Simulation summary

compound, method, width of the photon-energy interval showing hyperbolic behaviour [eV], metric chroma (C*), lightness L*, redness (a*), CIE b*, smallest eigenvalue of the plasma frequency tensor [eV]
B2 ScRu, DFT-r2SCAN, 0.00, 9, 68, -9, -3, 7.58